At the ωB97X-D3(BJ) level, gaseous PtH(CH3O)(CH3)2 shows a dipole moment of 1.95 D.
At the scalar-relativistic r2SCAN level, an isolated pair of neutral Au and Bi atoms (lowest electronic state found, positive if the Bi end is positive) shows a dipole moment (0.45 Å apart) of 1.17 D, a dipole moment (0.5 Å apart) of 0.97 D, a dipole moment (0.6 Å apart) of 1.97 D, a dipole moment (0.7 Å apart) of 1.98 D, a dipole moment (0.8 Å apart) of 2.19 D and a dipole moment (0.9 Å apart) of 2.41 D.